N_O near the a-Al₂O₃/bixbyite In₂O₃(001) interface, 0.1 Å into the bixbyite In2O3 from interface 1 by DFT-r2SCAN (remark: one site in one model; a metastable level in HSE06; includes a wider rearrangement of the stack; the same calculation in HSE06 missed its lab check) => ε(+2/+1) − E_VBM of bixbyite In₂O₃ 1.05 eV, ε(+1/0) − E_VBM of bixbyite In₂O₃ 0.31 eV